Q: What does GGA-PBEsol give for LuKF₄ (R3̄m)?
A: The a-axis lattice constant is 3.913 Å, the unit-cell edge length c is 20.68 Å, the theoretical density is 5.269 g/cc, the mean nearest-neighbour (NN) spacing is 2.261 Å and the minimum atomic pair distance r_min is 2.112 Å.
Measurements on LuKF4 (phase not stated) find a density of 5.2 g/cm³.

Q: What does PET-MAD-S 1.6 (machine-learned potential) give for Hf₃C₂N (I4/mmm)?
A: The Hill shear modulus is 171.5 GPa, the Hill-averaged Young's modulus is 409.4 GPa, the elastic constant C11 is 438.2 GPa, the elastic constant C12 is 159.2 GPa, the elastic constant C13 is 73.19 GPa and the elastic constant C33 is 516.7 GPa.

Q: What does r2SCAN meta-GGA give for indium on the germanium site (next to 6 Se) in GeSSe (P3̄m1) (with 12.5% indium)?
A: The density of states within about 0.4 eV of the Fermi energy is 0.193 states/eV per atom.

Q: What does PW91 give for a (001)-oriented surface of BiS₂ (C2/m) (4.4-Å-thick slab)?
A: The electron affinity (EA) is 4.2 eV.

Task: estimate the PBEsol+SOC result for a (101̄1)-oriented surface of trigonal Te (P3₁21) (9.5-Å-thick slab) (remark: doubtful: the gap is so narrow that the bands may be crossed or inverted).
Answer: calculated minimum direct band gap 0.045 eV
Measurements on bulk Te (P3121) find a band gap of 0.33 eV (298 K).

Q: What does GGA-PBEsol give for a (110)-oriented surface of antifluorite K₂O (6.7-Å-thick slab)?
A: The electron affinity (EA) is 1.5 eV.

Q: What does GGA-PBE give for Ag₃CuO₂ (R3̄m) (remark: doubtful: the gap is so narrow that the bands may be crossed or inverted)?
A: The calculated energy gap is 0.1 eV.

Task: estimate the SevenNet-0+D3(BJ) (machine-learned potential) result for phosphorus on the tellurium site (site 2 of 3) in tsumoite (BiTe) (site fraction 1/18).
Answer: substitution energy 0.9 eV